Calculated properties

Within DFT (PBEsol), CrCo₃ [Pm3̄m] (remark: without LO-TO splitting) is found to have a highest Γ-point phonon frequency of 269 cm-1.
Within PET-OMAD-S (machine-learned potential), SrZnSi₃ [I4mm] (remark: without LO-TO splitting) is found to have a highest Γ-point phonon frequency of 351 cm-1.
Within MACE-MPA-0 (machine-learned potential), YAgSSe [Cmm2] (remark: without LO-TO splitting) is found to have a highest Γ-point phonon frequency of 274 cm-1.
Cr2Ta2C3 [C2/m] (+1% biaxial strain in the (010) plane) was studied in SevenNet-l3i5 (machine-learned potential) (remark: without LO-TO splitting), where its highest Γ-point phonon frequency equals 650 cm-1.